Computed values

α-cristobalite SiO2(101) with 4.9 F per nm², Cl atom (bonded to Al) of intact adsorbed AlMe2Cl, coverage 0.61 per nm² | r2SCAN on r2SCAN+rVV10 geometries | net Bader charge of the chlorine atom in the ground state: -0.82 e | Bader charge on Cl in the core-hole state, including the charge of the hole: 0.01 e | adsorbate Bader electron gain in the core-hole state (overstates charge transfer): 0.06